Simulation summary

[PBEsol on r2SCAN+rVV10 geometries] short-circuited W(110)/Hf0.5Zr0.5O2(001)/W(110) capacitor with a polar Pca2_1 film, 8 cation planes thick, ordered alloy, bcc W strained to fit the film, abrupt single-domain model, polarization counted from cubic fluorite, with La in place of all the outermost cations and 1/2 O removed for each outermost cation at its top interface, at the bottom electrode (remark: the same calculation in r2SCAN+rVV10 missed its lab check; includes any change in the interface's bonding): ferroelectric modulation of the electron barrier height (polarisation away from minus towards the electrode) = -0.45 eV
[r2SCAN+rVV10] short-circuited Mo(110)/Hf0.5Zr0.5O2(001)/Mo(110) capacitor with a polar Pca2_1 film, 8 cation planes thick, ordered alloy, bcc Mo strained to fit the film, abrupt single-domain model, polarization counted from cubic fluorite, with 1/6 O removed for each outermost cation at its top interface, at the bottom electrode (remark: this method missed its lab check; includes any change in the interface's bonding): ferroelectric modulation of the electron barrier height (polarisation away from minus towards the electrode) = 0.07 eV, effective screening length λ_eff = 0.006 Å
[PBEsol with a finer k-mesh on r2SCAN+rVV10 geometries] orthorhombic (Pca2_1) Hf0.5Zr0.5O2(001) ferroelectric capacitor with Ti-terminated TiN(111) electrodes at zero bias, 8 cation planes thick, ordered alloy, rock-salt TiN strained to fit the film, single domain, polarization counted from cubic fluorite, with Ga in place of all the outermost cations and 1/2 O removed for each outermost cation at its top interface, at the top electrode (remark: the same calculation in r2SCAN+rVV10 missed its lab check; an interface reacted; includes any change in the interface's bonding): ferroelectric modulation of the electron barrier height (polarisation away from minus towards the electrode) = 0.55 eV